DFT results

formula	space group	case	theory	remark	tensile surface stress averaged over directions [N/m]
Sr4Te3S	P2/c	(121) surface, ending in Sr over Sr2Te3S	r²SCAN+rVV10	-	0.7
(010)-oriented Mn$_{3}$As$_{2}$ surface	#12	top layer Mn$_{3}$As$_{2}$, then Mn$_{3}$As$_{2}$	DFT-r2SCAN	-	0.3
(011)-oriented Mn$_{2}$WB$_{4}$ surface	#71	top layer half a layer of W, then Mn	DFT-r2SCAN	-	1.0
(001)-oriented CrBaS$_{2}$ surface	#129	top layer S, then Ba	DFT-r2SCAN	-	0.8
(010)-oriented C$_{16}$H$_{20}$Cl$_{2}$FeMnN$_{6}$O$_{2}$ surface	#2	top layer H, then N	r²SCAN+rVV10	-	0.0
(110)-oriented Ir$_{7}$Fe surface	#225	top layer half a layer of Ir, then FeIr$_{3}$	DFT-r2SCAN	-	2.8
(110)-oriented Rh$_{2}$HfY surface	#123	top layer Rh2HfY, then Rh2HfY	DFT-r2SCAN	-	4.0
(111)-oriented GaHfNi$_{2}$ surface	#225	top layer half a layer of Ga, then Ni	DFT-r2SCAN	-	1.5
(2-1-11)-oriented Ti$_{6}$O surface	#162	top layer 3 Ti, then O	DFT-r2SCAN	-	1.7
(110)-oriented Rb$_{2}$AgS$_{3}$C$_{3}$N$_{3}$ surface	#14	top layer half a layer of Ag, then Ag	DFT-r2SCAN	-	0.1
(110)-oriented Au$_{4}$AgMg surface	#12	top layer half a layer of Ag, then Au	DFT-r2SCAN	-	1.1
(010)-oriented RhNdSi$_{2}$ surface	#63	top layer Si, then Nd	DFT-r2SCAN	-	0.3
(111)-oriented Cu3Au-type Ir$_{3}$Nb surface	-	top layer Ir3Nb, then Ir3Nb	DFT-r2SCAN	-	3.2
(0001)-oriented Zr$_{4}$SbAsP$_{2}$ surface	#187	top layer half a layer of Sb, then Zr	DFT-r2SCAN	-	3.0
(510)-oriented Ge$_{5}$TeSe$_{4}$ surface	#12	top layer Ge$_{5}$TeSe$_{4}$, then Ge$_{5}$TeSe$_{4}$	DFT-r2SCAN	-	-0.8
(10-17)-oriented TbLiSe$_{2}$ surface	#166	top layer half a layer of Li, then Se	DFT-r2SCAN	4f levels left out	0.3